Calculated properties

We ran RPBE on V at the Σ11 (332)[1-10] symmetric tilt grain boundary in bcc Mo (one solute atom per 0.93 nm²) (remark: the same calculation in r2SCAN missed its lab check) and found that its segregation energy from a substitutional site in bulk Mo (negative if bound) (most stable site) is 0.06 eV.